Simulation summary

Calculations on a Br atom (in Br2Sn; bonded to Sn; one of 2 alike) of the adsorbed product of the step O-H* + O-SnBr3* → (O)2SnBr2* + HBr (earlier: SnBr4 binds at O-H and loses Br as HBr) on amorphous SiO2 with 4.1 OH per nm² (coverage 0.69 per nm²) with PBEsol ΔSCF on r2SCAN+rVV10 geometries (remark: its lab check passed, but had no case like this; one small patch, and a learned potential made the glass; the surface is metastable, as it has a lower form; the product may have lower forms) yield a Br 3d5/2 binding energy (referenced to the vacuum level of the adsorbate-free surface, calibrated to one measured line) of 76.21 eV.
Calculations on a Br atom (bonded to 3 Cu of the surface) of reacted SiH2Br2 (split into BrH2Si (on Cu) and Br (on Cu)) on bare Cu(111) slab (coverage 1.14 × 10¹⁴ cm⁻²) with PBEsol ΔSCF on r2SCAN+rVV10 geometries (remark: its lab check passed, but had no case like this; other products may be lower) yield a Br 3d5/2 core-level binding energy relative to E_F (calibrated against one experimental peak) of 68.79 eV.